Simulation summary

Within DFT-HSE06, a neutral In-on-As antisite defect (InAs) in In3As2Sb (space group P-3m1) (simulation box of 24 atoms) is found to have an electronic density of states near the Fermi level (within about 0.4 eV) of 0.393 states/eV per atom.
Within DFT (LDA), Bi substituting for Sn in Sc4RuRh2Sn (space group R-3m) (1 in 4) is found to have an electronic density of states near the Fermi level (within about 0.4 eV) of 0.517 states/eV per atom.
Within DFT-PBEsol, Nb2PtAl3 (space group P63/mmc) is found to have an electronic density of states near the Fermi level (within about 0.4 eV) of 0.407 states/eV per atom.
Within r2SCAN+SOC, a neutral H interstitial defect (H_{i}) in Zr3In2Al (space group P4/mmm) (simulation box of 24 atoms) is found to have an electronic density of states near the Fermi level (within about 0.4 eV) of 0.580 states/eV per atom.